## Σ3 (111)[1-10] symmetric tilt grain boundary in fluorite NiSi2, normal tension at 0 K with lateral dimensions held fixed, 30-site periodic bicrystal 3.8 Å wide at its narrowest, boundaries 16 Å apart
PBEsol results
remark: not checked against measurements
change in the ideal tensile strength from the perfect crystal's (that being pulled the same way in its smallest cell): -55.0 %

## the Σ3 (111)[1-10] symmetric tilt grain boundary in fcc Ag, pulled along its normal at 0 K with the lateral lattice held, 12-site bicrystal 2.9 Å across at its narrowest with boundaries 14 Å apart
PBEsol results
remark: not checked against measurements; too small to tell from the scatter between runs
change in the ideal tensile strength from the perfect crystal's (that being pulled the same way in its smallest cell): 1.3 %